Computed values

hexagonal Al1 C2 Cr4 P1 (P-6m2, No. 187) | DFT-r2SCAN | formation energy from the elements -0.15 eV atom⁻¹
monoclinic In2 Sn1 Te4 U1 (P2/m, No. 10) | r2SCAN+rVV10 | formation energy from the elements -0.51 eV atom⁻¹
trigonal Cl6 Mg1 Np1 Tl1 (P-31c, No. 163) | r2SCAN+rVV10 | formation energy from the elements -2.07 eV atom⁻¹
cubic K4 Mg1 Np3 O12 (Im-3m, No. 229) | r2SCAN+U | formation energy from the elements -2.77 eV atom⁻¹
Rb2SrPuBr6 (P21/c) | r2SCAN+U | formation energy from the elements -2.10 eV atom⁻¹
tetragonal At2 Ca2 Cl5 Cs3 (I4/mmm, No. 139) | r2SCAN+rVV10 | formation energy from the elements -2.37 eV atom⁻¹
orthorhombic Ca1 Ni10 Sc1 (Pmmm, No. 47) | DFT-r2SCAN | formation energy from the elements -0.17 eV atom⁻¹
rhombohedral Cu4 Sb2 Sr1 (R-3m, No. 166) | DFT-r2SCAN | formation energy from the elements -0.30 eV atom⁻¹